First-principles data

At the rev-vdW-DF2 level, Hf2PtS2Se4 [Cm] (+2% uniaxial strain along [001]) shows a hole eff. mass (directional harmonic avg.) of 0.402 m0, a strain energy of 0.514 meV atom⁻¹ and a tension-positive uniaxial stress of 0.402 GPa. At the BLYP level, Cs₂RbLaF₆ [Fm3̄m, No. 225] (remark: doubtful) shows a hole eff. mass (directional harmonic avg.) of 1.892 m0. At the BLYP level, Mg4CdSnS6 [P2/m] shows a hole eff. mass (directional harmonic avg.) of 0.637 m0. According to rVV10, SiCl₂F₃Br [Cmce, No. 64] (at 0.5 GPa) has a hole eff. mass (directional harmonic avg.) of 2.318 m0. According to LAK, Al3BAs3Sb [Amm2] has a hole eff. mass (directional harmonic avg.) of 0.249 m0. According to DFT (r2SCAN), LiIBr₂ [R3̄m, No. 166] has a hole eff. mass (directional harmonic avg.) of 1.061 m0. At the DFT-LDA level, MgZn₄STe₄ [I4̄m2, No. 119] (+4.5% axial strain along [110] at fixed cross-section) shows a hole eff. mass (directional harmonic avg.) of 0.217 m0. According to DFT (PBEsol), MgAlInPbO₆ [R3, No. 146] (remark: doubtful) has a hole eff. mass (directional harmonic avg.) of 1.913 m0.